DFT results

We ran HSE03 on BrCs2I5Mn in I4mm, no. 107 and found that its electronic density of states near the Fermi level (within about 0.2 eV) is 0.182 states/eV per atom, its spin polarization near the Fermi level is 53.80 % and its largest local magnetic moment (spin contribution) is 3.953 μ_B.

When CrPb2 in I4/mmm is calculated with HSE06 (remark: not the ground state; doubtful: it relaxed to a cell whose proportions differ from the given one's by over 8%), the electronic density of states near the Fermi level (within about 0.2 eV) is 0.611 states/eV per atom, the spin polarization near the Fermi level is 7.31 % and the largest local magnetic moment (spin contribution) is 4.402 μ_B.